DFT results

At the RPA@r2SCAN level, ZnNi₂Ti (#123) shows an E_form of -0.34 eV per atom.
According to HSE06, CdMg₂Se₂Te (#36) has an E_form of -1.10 eV per atom.
At the LDA level, Ti2SiGe (C2/m) (remark: doubtful: it includes the strain energy of another functional's geometry) shows an E_form of -0.57 eV per atom.
According to SevenNet-l3i5 (machine-learned potential), SnSc₃N₂ (#194) has an E_form of -1.53 eV per atom.
At the rev-vdW-DF2 level, ordered Sn₀.₅Si₄.₅C (#156) shows an E_form of 0.63 eV per atom.
According to r²SCAN, Zn₅Hg₃S₆Se₂ (#156) has an E_form of -0.62 eV per atom.
According to PBEsol+D3, C₂H₄N₄ (#9) (remark: doubtful: it includes the strain energy of another functional's geometry) has an E_form of -0.07 eV per atom.
At the LDA level, As₄Se₂S₃ (#15) shows an E_form of -0.05 eV per atom.